{"compound": "gas-phase dissociation WOCl4(py)⁻ → WOCl3(py)⁻ + Cl", "system": "py: pyridine", "method": "ωB97M-V//ωB97X-D3(BJ)", "remark": "not checked against measurements; far from the other functionals", "dissociation energy at 0 K [eV]": 3.85}
{"compound": "the gas-phase dissociation La(NH2)(OiPr)2⁺ → La(NH2)(OiPr)⁺ + OiPr", "method": "ωB97M-V//ωB97X-D3(BJ)", "remark": "not checked against measurements", "dissociation energy at 0 K [eV]": 2.06}
{"compound": "gas-phase dissociation Pt(CO)2(py)⁺ → Pt(CO)2 + pyridine⁺", "system": "py: pyridine", "method": "ωB97M-V//ωB97X-D3(BJ)", "remark": "not checked against measurements", "dissociation energy at 0 K [eV]": 2.80}
{"compound": "the gas-phase dissociation Hf(OMe)4(py)⁺ → Hf(OMe)4⁺ + pyridine", "system": "py: pyridine", "method": "ωB97M-V//ωB97X-D3(BJ)", "remark": "not checked against measurements", "dissociation energy at 0 K [eV]": 1.88}
{"compound": "gas-phase dissociation CrO2(OH)(OtBu)⁺ → CrO2(OtBu)⁺ + OH", "method": "ωB97M-V//ωB97X-D3(BJ)", "remark": "not checked against measurements; the double hybrid and the other functionals disagree; the ion is at best metastable", "dissociation energy at 0 K [eV]": 3.12}
{"compound": "gas-phase dissociation Co(CO)2(NO)(NCMe)⁻ (in loosely held pieces) → Co(CO)2(NCMe)⁻ + NO", "system": "NCMe: acetonitrile", "method": "ωB97M-V//ωB97X-D3(BJ)", "remark": "not checked against measurements; the double hybrid and the other functionals disagree; the ion may have a lower form; spin-contaminated", "dissociation energy at 0 K [eV]": 1.26}
{"compound": "gas-phase dissociation TiCl3(Me-amd)⁻ → TiCl2(Me-amd) + Cl⁻", "system": "Me-amd: N,N'-dimethylacetamidinato", "method": "ωB97M-V//ωB97X-D3(BJ)", "remark": "not checked against measurements", "dissociation energy at 0 K [eV]": 1.93}
{"compound": "gas-phase dissociation La(NEtMe)2(OH)⁺ → La(NEtMe)(OH) + NEtMe⁺ (rearranged)", "method": "ωB97M-V//ωB97X-D3(BJ)", "remark": "not checked against measurements", "dissociation energy at 0 K [eV]": 2.23}
{"compound": "gas-phase dissociation AsMe2(NEt2)⁺ → AsMe(NEt2)⁺ + CH3", "method": "ωB97M-V//ωB97X-D3(BJ)", "remark": "not checked against measurements", "dissociation energy at 0 K [eV]": 1.63}
{"compound": "gas-phase dissociation AsMe2(OSiMe3)⁻ (in loosely held pieces) → AsMe2⁻ + OSiMe3", "method": "ωB97M-V//ωB97X-D3(BJ)", "remark": "not checked against measurements; the ion is at best metastable", "dissociation energy at 0 K [eV]": 2.80}
{"compound": "the gas-phase dissociation PH(NEt2)2⁺ → P(NEt2)2⁺ + H", "method": "ωB97M-V//ωB97X-D3(BJ)", "remark": "not checked against measurements", "dissociation energy at 0 K [eV]": 1.32}
{"compound": "gas-phase dissociation Se(OiPr)2⁻ → Se(OiPr) + OiPr⁻", "method": "ωB97M-V//ωB97X-D3(BJ)", "remark": "not checked against measurements", "dissociation energy at 0 K [eV]": 1.52}
{"compound": "the gas-phase dissociation IrCp(vtms)(CO)⁺ → IrCp(vtms)⁺ + CO", "system": "vtms: vinyltrimethylsilane", "method": "ωB97M-V//ωB97X-D3(BJ)", "remark": "not checked against measurements", "dissociation energy at 0 K [eV]": 1.47}
{"compound": "gas-phase elimination of the NiPr2⁻ anion from ZrCl3(NiPr2)⁻ to leave ZrCl3", "method": "ωB97M-V//ωB97X-D3(BJ)", "remark": "not checked against measurements", "dissociation energy at 0 K [eV]": 4.28}
{"compound": "gas-phase dissociation Mn2(CO)10⁺ → Mn(CO)5⁺ + Mn(CO)5", "method": "ωB97M-V//ωB97X-D3(BJ)", "remark": "not checked against measurements; far from the other functionals; the double hybrid and the other functionals disagree", "dissociation energy at 0 K [eV]": 1.23}
{"compound": "the gas-phase dissociation V(SMe)4⁻ → V(SMe)3 + SMe⁻", "method": "ωB97M-V//ωB97X-D3(BJ)", "remark": "not checked against measurements; far from the other functionals", "dissociation energy at 0 K [eV]": 3.13}
{"compound": "gas-phase dissociation P(SiMe3)Cl2⁺ → P(SiMe3)Cl + Cl⁺", "method": "ωB97M-V//ωB97X-D3(BJ)", "remark": "not checked against measurements", "dissociation energy at 0 K [eV]": 8.32}
{"compound": "the gas-phase dissociation Cr(CO)4(NH3)⁺ → Cr(CO)3(NH3)⁺ + CO", "method": "ωB97M-V//ωB97X-D3(BJ)", "remark": "not checked against measurements; far from the other functionals; the double hybrid and the other functionals disagree; a ground state's spin is unsure", "dissociation energy at 0 K [eV]": 0.50}
{"compound": "gas-phase dissociation MnEt(CO)4⁺ → Mn(CO)4 + C2H5⁺", "method": "ωB97M-V//ωB97X-D3(BJ)", "remark": "not checked against measurements; far from the other functionals; the double hybrid and the other functionals disagree; a ground state's spin is unsure", "dissociation energy at 0 K [eV]": 3.22}
{"compound": "gas-phase dissociation ZrF4(NCMe)⁻ (rearranged) → ZrF4⁻ + MeCN", "system": "NCMe: acetonitrile", "method": "ωB97M-V//ωB97X-D3(BJ)", "remark": "not checked against measurements; the ion may have a lower form", "dissociation energy at 0 K [eV]": 0.87}
{"compound": "the gas-phase dissociation SiMe2(NMe2)2⁺ → SiMe2(NMe2) + NMe2⁺ (rearranged)", "method": "ωB97M-V//ωB97X-D3(BJ)", "remark": "not checked against measurements", "dissociation energy at 0 K [eV]": 2.60}
{"compound": "gas-phase dissociation Fe(cod)⁻ → Fe⁻ + cod", "system": "cod: 1,5-cyclooctadiene", "method": "ωB97M-V//ωB97X-D3(BJ)", "remark": "not checked against measurements; a ground state's spin is unsure; spin-contaminated; more diffuse functions might bind the anion more", "dissociation energy at 0 K [eV]": 0.62}
{"compound": "gas-phase dissociation Co(acac)(C4H6)⁻ → Co(C4H6)⁻ + acac", "system": "acac: acetylacetonato, ligand: butadiene", "method": "ωB97M-V//ωB97X-D3(BJ)", "remark": "not checked against measurements; a ground state's spin is unsure; spin-contaminated", "dissociation energy at 0 K [eV]": 4.36}
{"compound": "gas-phase dissociation Mo(C2Me2)(CO)5⁺ → Mo(C2Me2)(CO)4⁺ + CO", "system": "C2Me2: 2-butyne", "method": "ωB97M-V//ωB97X-D3(BJ)", "remark": "not checked against measurements; far from the other functionals", "dissociation energy at 0 K [eV]": 0.98}
{"compound": "gas-phase dissociation Cr(CO)4(NMe3)⁺ → Cr(CO)4 + NMe3⁺", "method": "ωB97M-V//ωB97X-D3(BJ)", "remark": "not checked against measurements; far from the other functionals; the double hybrid and the other functionals disagree; a ground state's spin is unsure", "dissociation energy at 0 K [eV]": 2.83}
{"compound": "the gas-phase dissociation TePhCl⁺ → TePh + Cl⁺", "method": "ωB97M-V//ωB97X-D3(BJ)", "remark": "not checked against measurements", "dissociation energy at 0 K [eV]": 7.60}
{"compound": "the gas-phase dissociation RuH(iPr-amd)(CO)2⁺ → RuH(iPr-amd)(CO)⁺ + CO", "system": "iPr-amd: N,N'-diisopropylacetamidinato", "method": "ωB97M-V//ωB97X-D3(BJ)", "remark": "not checked against measurements", "dissociation energy at 0 K [eV]": 1.68}
{"compound": "gas-phase dissociation BCl2(NMe2)⁺ → BCl2 + NMe2⁺ (rearranged)", "method": "ωB97M-V//ωB97X-D3(BJ)", "remark": "not checked against measurements", "dissociation energy at 0 K [eV]": 2.08}
{"compound": "NiPr2 neutral loss (MoCl5(NiPr2)⁻ → MoCl5⁻, gas phase)", "method": "ωB97M-V//ωB97X-D3(BJ)", "remark": "not checked against measurements; far from the other functionals", "dissociation energy at 0 K [eV]": 1.02}
{"compound": "the gas-phase dissociation VH(NHMe)3⁻ → VH(NHMe)2 + NHMe⁻", "method": "ωB97M-V//ωB97X-D3(BJ)", "remark": "not checked against measurements; unsure, as CCSD(T) disagrees", "dissociation energy at 0 K [eV]": 3.63}
{"compound": "gas-phase dissociation FeCpMe(CO)2⁺ → FeCpMe(CO)⁺ + CO", "method": "ωB97M-V//ωB97X-D3(BJ)", "remark": "not checked against measurements; a ground state's spin is unsure", "dissociation energy at 0 K [eV]": 1.03}
{"compound": "gas-phase dissociation BMe2(dmae)⁺ (in loosely held pieces) → BMe(dmae)⁺ + CH3", "system": "dmae: 2-dimethylaminoethoxo", "method": "ωB97M-V//ωB97X-D3(BJ)", "remark": "not checked against measurements", "dissociation energy at 0 K [eV]": 0.14}